When the recoil ejection of O from the surface of initially bare TiN(100), then modified (N replaced by 2 O: 11.2 per nm²) (kick along the outward normal to the O atom, which has 2 O-Ti bonds to the surface and lies 0.08 Å below the highest atom, 0.71 nm² cell at 0 K, one trajectory after a recoil of 11.31 eV) is calculated with r2SCAN molecular dynamics, the magnetic moment within the O's atomic spheres (at 4.71 fs) is 0.00 μB, the magnetic moment within the O's atomic spheres (at 9.97 fs) is 0.00 μB, the magnetic moment within the O's atomic spheres (at 15.22 fs) is 0.00 μB, the magnetic moment within the O's atomic spheres (at 22.88 fs) is 0.86 μB, the magnetic moment within the O's atomic spheres (at 31.93 fs) is 1.06 μB and the magnetic moment within the O's atomic spheres (at 42.42 fs) is 1.15 μB.